DFT results

Crystal, Space group, Case, Method, Quadrupole coupling eQVzz/h of ¹¹B [MHz], Field-gradient asymmetry η, Net spin on the atom (in its Voronoi cell) [electrons], Net s spin on the atom (in its PAW sphere) [electrons], Net p spin on the atom (in its PAW sphere) [electrons]
h-BN, P6_3/mmc, "complex of a B vacancy and Si incorporated on the B sublattice, at the measured lattice, charge -1, spin 1/2, about C1 symmetry, nucleus: B with 3 N at 1.39 to 1.47 Å, 3.89 Å from the atom with the most spin", HSE06 hybrid DFT, 3.44, 0.54, 0.011, 0.003, 0.005